Within LDA (VWN), ZrSnSe4 in P2/m (remark: doubtful: it includes the strain energy of another functional's geometry) is found to have a ΔH_mix relative to SnSe2 (R-3m) and ZrSe2 (R-3m) of 59.59 meV atom⁻¹. Within HISS, Zr3SnSe8 in R-3m (remark: doubtful: it includes the strain energy of another functional's geometry) is found to have a ΔH_mix relative to SnSe2 (R-3m) and ZrSe2 (R-3m) of 44.45 meV atom⁻¹.